Crystal, Space group, System, Theory, Remark, Result
cobalt disilicide (CoSi2), Fm-3m, "fluorite-type structure, in tension along [100], other stresses relaxed", PBEsol, past the first instability in r2SCAN, true stress σ at a tensile strain of 30% 31.2 GPa; true stress σ at a tensile strain of 32.5% 33.3 GPa; true stress σ at a tensile strain of 35% 35.2 GPa; true stress σ at a tensile strain of 37.5% 36.8 GPa; true stress σ at a tensile strain of 40% 38.0 GPa; true stress σ at a tensile strain of 42.5% 39.0 GPa
a-Al2O3 (7.2 OH/nm²), -, "reaction O-H* + Si3H8 → O-SiH(SiH3)2* + H2, 1.11 nm² cell, gas at 10 Pa", transition-state theory on ωB97M-V//r²SCAN+rVV10, not checked against measurements; one patch of a glass that a learned potential made; other bonds change too; the slab has a lower form, −kB d ln k_des/d(1/T) of the gaseous product at 250 °C 0.04 eV; log10 k_des (k_des in s⁻¹) for the gaseous product at 250 °C 12.8
boron–carbon neutral-atom pair in isolation, -, "lowest electronic state found, spin-unrestricted", scalar-relativistic r²SCAN, -, N↑ − N↓ at 0.25 Å separation 1; N↑ − N↓ at 0.3 Å separation 1; N↑ − N↓ at 0.35 Å separation 1; N↑ − N↓ at 0.4 Å separation 1; N↑ − N↓ at 0.45 Å separation 1; N↑ − N↓ at 0.5 Å separation 1
gas-phase dissociation AcOtBu → (CH3)3COC(O)CH2 + H, -, parent molecule: tert-butyl acetate, PBE0-D3(BJ)//ωB97X-D3(BJ), not checked against measurements, BDE(0 K) 4.04 eV
the aqueous cleavage of the Y-O bond of YF2(H2O)-OY(OH)2(H2O) (a cluster model of Y2O3) by HCl, -, "3 further explicit waters, etchant at 1 mol/L, its parts already together, a path on which the metal first binds the new group", LC-ωPBE-D3(BJ)/SMD//B3LYP-D4, "this method missed its lab check; the change with temperature is unreliable; rough, as its top isn't a saddle; the metal has fewer neighbors than in many solids, so may react far more easily than its film; the metal may hold too few waters; ωB97M-V's barriers on metals are below measured ones; forms with a further bridge, which can be much lower, were left out", base-10 logarithm of the per-bond Eyring rate in s⁻¹ at 80 °C and a pre-associated etchant concentration of 1 mol L⁻¹ 6.4
"GaMe3 adsorbed on hydroxylated monoclinic HfO2(001), with 7.6 bridging OH per nm²", -, "coverage 0.95 per nm², intact", r²SCAN+rVV10, not checked against measurements, adsorption energy E_ads (negative = exothermic) -1.18 eV
oxygen vacancy with 2 incorporated fluorine atoms near the interface of amorphous HfO2 on amorphous InGaZn4O7, -, 6.7 Å into the amorphous InGaZn4O7 from interface 1, HISS, one site in one model; shallow levels aren't counted; a nearby site is lower; a lower state of another sort isn't counted, most stable charge state over the full EF range of the a-InGaZn4O7 bandgap 0.00 e
second transition structure along the aqueous pathway for NH3-facilitated Si–Ge scission by water in SiGe modeled as a Si(GeH3)(OH)2-GeH3 cluster, -, "3 further explicit waters, etchant at 1 mol/L, associative path; at this point: Si-Ge breaks and H transfer", B3LYP-D4/C-PCM, -, Si–Ge_LG distance (LG: leaving group) 2.568 Å; imaginary frequency magnitude 472 cm-1
gaseous CuFCl, -, name: chlorofluorocopper, PBE0-D3(BJ)//ωB97X-D3(BJ), not checked against measurements; a ground state's spin is unsure, adiabatic ionization energy 11.56 eV
(20-21)[1-210] symmetric tilt grain boundary in hcp Zr, -, -, r2SCAN, not checked against measurements; r2SCAN puts another bulk phase lower, ideal work of separation referenced to relaxed pristine surfaces 3.12 J m⁻²
"dimerized Si(100) (2×1) with a monolayer of H, one on each dimer atom", -, "C atom (in C4F5; bonded to 2 F and C; 3.4 Å above the adsorbate-free surface's top heavy atom) of reacted hexafluorobutadiene (split into C4F5 (on Si) and F (on Si)), coverage 0.85 per nm²", r²SCAN on r²SCAN+rVV10 geometries, "other products may be lower; less sure, as electrons probably drifted into a level that the hole pulls down", Bader charge of C with the core hole (hole charge included) 0.26 e; Bader electrons gained by the adsorbate upon core-hole creation (overestimates the charge transfer) 0.19
NiAs-type rhodium monotelluride, -, -, PBEsol + Boltzmann transport with electron-phonon scattering, the same calculation in r2SCAN missed its lab check, "a-axis phonon-limited resistivity at 295 K 21.9 μΩ cm; ρph along the c axis at 295 K 19.5 μΩ cm; phonon-limited electrical resistivity at 295 K from the direction-averaged conductivity 21.0 μΩ cm; electron mean free path λ at 295 K, from the ρλ product and the phonon-limited resistivity 4.74 nm"
bare Al(111), -, "C atom (in C5MoO5; bonded to O and Mo; one of 5 alike) of the adsorbed product of the step Mo(CO)6 → Mo(CO)5* + CO*, coverage 0.91 per nm²", r²SCAN+rVV10, the product may have lower forms, bonded C–O distance 1.15 Å; bonded C–Mo distance 2.05 Å; height z (z = 0 at the top heavy atom of the adsorbate-free surface) 2.9 Å
"Mo(NMe2)4 adsorbed on TiN(111), with a full layer of NH in the places of the next N", -, "coverage 1.08 per nm², intact", r²SCAN+rVV10, an idealized termination, E_def(surface) 0.01 eV; adsorbate strain energy (distortion/interaction analysis) 0.01 eV; adsorbate-surface interaction energy E_int at the adsorbed geometry -0.72 eV; non-local van der Waals contribution to the adsorption energy -0.60 eV
beta-silicon nitride, P6_3/m, "aluminum-on-silicon substitution (Al(Si)), charge 0, spin 1/2, about Cs symmetry, nucleus: Si with 4 N at 1.73 to 1.74 Å, 3.36 Å from the atom with the most spin, mean of 4 alike", HSE06, the isotropic part lacks core polarization, smallest-magnitude principal value of the ²⁹Si hyperfine tensor 3.90 MHz; middle principal silicon-29 HFC value by magnitude 5.27 MHz; largest-magnitude principal value of the ²⁹Si hyperfine tensor 5.44 MHz
one H2O inserted into the amorphous In2O3 network as either an intact molecule or a pair of hydroxyls, -, mean over sites beside voids, HSE06 (relaxed in HSE06), "a learned potential made the glass; not checked against measurements, and a related check on crystals missed", dissociation energy ΔE_diss (intact molecule → two hydroxyls) -0.58 eV
a-SiO2 (4.1 OH/nm²), -, "HfCl4 adsorbed on a full inhibitor layer of (dimethylamino)trimethylsilane (bound by SiMe3(NMe2) + H* → SiC3H9* + C2H7N; 2.8 per nm²), 1.45 nm² cell", ωB97M-V//r²SCAN+rVV10, not checked against measurements; one patch of a glass that a learned potential made; the slab has a lower form, molecular adsorption energy (negative if bound) -0.62 eV
"Al0.75Sc0.25N (wurtzite), O content 6.25% of anion sites, compensating cation vacancies 2.08% of cation sites", -, "(0001) film at -2% biaxial strain, one quasi-random Al35Sc12N45O3 cell, single domain", r²SCAN+rVV10, -, "clamped-ion e33 -0.60 C/m2; e33 − e33^(0), with e33^(0) the clamped-ion term 2.16 C/m2; clamped-ion C33 419 GPa"
HfZrO4, Pc, "C on O's site next to Sr on Hf's site, polar orthorhombic phase, Hf and Zr in alternate (001) planes, charge +4, at a 3-fold site of O, C1 symmetry, local vibrational mode: the 2nd highest of 5", RPBE at r²SCAN's lattice, "its lab check passed, but had no case like this; the structure changed as it relaxed", harmonic vibrational wavenumber 1421 cm-1
molybdenum disilicide (MoSi2), I4/mmm, "(112) surface, outer planes as cut: Mo/Si/Si/Mo at depths of 0.0/0.6/1.3/2.0 Å, axes: 3.2 × 3.2 × 7.9 Å", RPBE//rev-vdW-DF2, not checked against measurements, surface energy (at mid-range chemical potentials) 2.8 J m⁻²
HfSiO4, I41/amd, "F on O's site, charge 0, spin 1/2, about Cs symmetry, nucleus: Si with 4 O at 1.64 to 1.66 Å and 1 Si at 2.66 Å, 2.66 Å from the atom with the most spin", PBEsol on HSE06 geometries, this charge is never the stable one, spin density integrated over the atom's Voronoi cell 0.094 electrons
bare Ru(0001) slab, -, "(cyclopentadienyl)trimethoxohafnium adsorbed on a full inhibitor layer of (dimethylamino)trimethylsilane (bound by SiMe3(NMe2) → SiC5H14N* + ½ H2; 1.9 per nm²), less one molecule per cell,, 1.57 nm² cell", r²SCAN+rVV10, -, "shortest distance from the molecule's O to the surface's Ru 2.14 Å; shortest distance from the molecule's Hf to the surface's Ru 2.58 Å; Δz of the precursor's Hf from the undisturbed layer's top heavy atom, positive above it -2.2 Å; q_Bader of the adsorbed molecule -0.33 e"
unsupported (101) nanosheet comprising 6 cationic layers of t-ZrO2 (P42/nmc), -, "indexed on a 3.6 × 3.6 × 5.2 Å cell, bare, doped with 2 La for Zr and 1 O vacancy per 45 Å² cell, dopants in the second cation layer", one-shot HSE06 on r²SCAN+rVV10 orbitals and geometries, the same calculation in r2SCAN+rVV10 missed its lab check; the doped film is only metastable; the doped film is only metastable with the dopants in the middle, segregation energy relative to the film center (negative if favorable) -0.407 eV per La
gas-phase dissociative electron attachment e⁻ + AsH2Me → AsH2⁻ + CH3, -, -, PBE0-D3(BJ)//ωB97X-D3(BJ), not checked against measurements, "Eth (thermochemical, 0 K) 1.46 eV"